Computed values

B-Ta2O5, indium dopant on a tantalum site (InTa) / DD-RSH-CAM / Δr(In) from the lattice site, q = 0: 0.14 Å